Calculated properties

When rock-salt zirconium monocarbide is calculated with GGA-PBEsol (remark: without LO-TO splitting), the highest Γ-point phonon frequency is 442 cm⁻¹. When it is measured, the zone-centre TO phonon is 13 THz (zone-centre optical mode, TO and LO not distinguished).

When GaAl2B2As5 [Imm2] is calculated with r²SCAN, the hole eff. mass (directional harmonic avg.) is 0.250 m_e.

We ran DFT-LDA on a sheet of BiSbS3 (+2.4% biaxial strain in its plane) and found that its E(ε) − E(0) is 9.593 meV atom⁻¹ and its mean in-plane 2D stress (positive = tensile) is 2.315 N/m.

When MgBi2TiO6 (magnesium bismuth titanium oxide) [R3] (-1.6% isotropic strain within the (0001) plane) is calculated with RPBE, the electron effective mass m* is 0.92 m_e.